Task: estimate the mBJ result for Al4PAs2Sb (P-42m) (-1.2% uniaxial strain along [110]).
Answer: calculated smallest direct gap 1.326 eV

Q: What does r²SCAN give for monoclinic PbCaC<sub>4</sub>N<sub>4</sub>S<sub>4</sub> (C2, monoclinic)?
A: The volume is 18.2 Å³ per atom.

Task: estimate the GGA-PBEsol result for tetragonal Sn<sub>2</sub>ZnY (P4/nmm, tetragonal) ((001)-plane biaxial strain: +1%).
Answer: volume 22.7 Å³ per atom

Q: What does GGA-PBEsol give for trigonal Ga<sub>6</sub>N<sub>2</sub>P<sub>3</sub>As (P3m1, trigonal) ((0001)-plane biaxial strain: +3%)?
A: The calculated band gap is 0.00 eV.